Simulation summary

[DFT-PBEsol] amorphous InGaZnO4 with 6.9 OH per nm², band of the O-H stretch of OH bonded to Al and In (one mode per cell) at the reacting site after the step O-H* + O-AlCl2* → (O)2AlCl* + HCl (earlier: AlCl3 monomer binds at O-H and loses Cl as HCl), 1.2 nm² cell (remark: not checked against measurements; one small patch, and a learned potential made the glass; other bonds also changed, which the equation doesn't show; the product may have lower forms; rough, from few k-points): infrared intensity (per cell, summed over both in-plane directions) = 96 km/mol
[DFT-PBEsol] amorphous SiO2 surface carrying 4.1 × 10¹⁴ OH/cm², band of the torsion of CH3 bonded to N (mixed with the antisymmetric Hf-N stretch of N bonded to two C and Hf; rock of CH3 bonded to N; one mode per cell) at the reacting site before the step O-H* + O-Hf(C5H5)(NMe2)2* → (O)2Hf(C5H5)(NMe2)* + HNMe2 (earlier: HfCp(NMe2)3 binds at O-H and loses NMe2 as HNMe2), cell area 1.5 nm² (remark: not checked against measurements; one small patch, and a learned potential made the glass; rough, from few k-points): infrared intensity (per cell, summed over both in-plane directions) = 1.8 km/mol
[r2SCAN+rVV10] β-Si3N4(0001) with 6.0 NH2 and 6.0 NH per nm², band of the C-C stretch of CH3 bonded to C (mixed with the rock of CH3 bonded to C; bend of CH bonded to two C and Ru; one mode per cell) at the reacting site after the step N-H* + Ru(EtCp)(dmpd) → N-Ru(EtCp)* + Hdmpd (dmpd = 2,4-dimethylpentadienyl), 1.5 nm² cell (remark: not checked against measurements; the product may have lower forms): infrared intensity (per cell, field normal to the surface) = 0.7 km/mol
[r2SCAN+rVV10] bare Cu(111), band of the antisymmetric Mo-C stretch of C bonded to Mo and O (3 modes per cell) at the reacting site after the step Mo(CO)6 → Mo(CO)5* + CO*, 0.9 nm² cell (remark: not checked against measurements; the product may have lower forms): infrared intensity (per cell, field normal to the surface) = 0.0 km/mol
[r2SCAN+rVV10] hydroxylated (001) surface of monoclinic HfO2 with 7.6 bridging OH groups per nm², band of the antisymmetric Hf-O stretch of O bonded to three Hf (the 2nd highest in wavenumber of 3 such; one mode per cell) at the reacting site after the step O-H* + O-HfCl3* → (O)2HfCl2* + HCl (earlier: HfCl4 binds at O-H and loses Cl as HCl; one surface proton had also moved), cell area 1.1 nm² (remark: not checked against measurements; the product may have lower forms): infrared intensity (per cell, field normal to the surface) = 0.1 km/mol
[r2SCAN+rVV10] (2×1)-O on W(110), 0.5 ML, threefold hollow adsorption, band of the antisymmetric deformation of CH3 bonded to N (mixed with the umbrella of CH3 bonded to N; 4 modes per cell) at the reacting site after the step SiMe3(NMe2) → SiMe3* + NMe2*, cell area 1.1 nm² (remark: not checked against measurements; the product may have lower forms): infrared intensity (per cell, field normal to the surface) = 0.7 km/mol
[r2SCAN+rVV10] zinc-blende ZnS(110) with 1 ML of H2S (one per surface Zn), one-third dissociated into SH and H, band of the rock of SH2 bonded to Zn (mixed with the wag of SH2 bonded to Zn; the lower in wavenumber of 2 such; one mode per cell) at the reacting site after the step S-H* + HfCl4 → S-HfCl3* + HCl, cell area 1.2 nm² (remark: not checked against measurements; the product may have lower forms): infrared intensity (per cell, field normal to the surface) = 0.0 km/mol
[rev-vdW-DF2] otherwise H-covered Ge(110), band of the rock of GeH3 bonded to Ge (2 modes per cell) at the reacting site after the step GeH4(g) → GeH3* + H* (at two bonded surface atoms (bare Ge and bare Ge)), 1.4 nm² cell (remark: not checked against measurements; the product may have lower forms): infrared intensity (per cell, field normal to the surface) = 1.5 km/mol
[rev-vdW-DF2] hydroxylated α-Al2O3(1-102) surface with 4.1 terminal and 4.1 bridging OH groups per nm², band of the O-H stretch of hydrogen-bonded OH bonded to three Al (the highest in wavenumber of 3 such; one mode per cell) at the reacting site after the step O-H* + SiMe3(NMe2) → O-SiMe3* + HNMe2, cell area 1.2 nm² (remark: not checked against measurements; the product may have lower forms): infrared intensity (per cell, field normal to the surface) = 290 km/mol
[r2SCAN+rVV10] Ru(0001), with a quarter layer of O in hcp hollows (2×2), band of the symmetric C-H stretch of CH3 bonded to O (one mode per cell) at the reacting site after the step MeOH → OMe* + H* (MeOH dissociates at a bond to H), 1.0 nm² cell (remark: not checked against measurements; the product may have lower forms): infrared intensity (per cell, field normal to the surface) = 18 km/mol
[rev-vdW-DF2] Si(110) slab with H atoms on the remaining surface sites, band of the umbrella of CH3 bonded to Si (one mode per cell) at the reacting site after the step SiH3CH3(g) → SiH2CH3* + H* (at two bonded surface atoms (bare Ge and bare Ge)), cell area 1.3 nm² (remark: not checked against measurements; the product may have lower forms): infrared intensity (per cell, field normal to the surface) = 2.7 km/mol
[rev-vdW-DF2] TiN(111) with 1 ML O in the next-layer N positions and H on one third of the O, band of the symmetric Ti-O stretch of O bonded to three Ti (the lower in wavenumber of 2 such; 7 modes per cell), cell area 0.9 nm² (remark: not checked against measurements; an idealized termination): infrared intensity (per cell, field normal to the surface) = 0.0 km/mol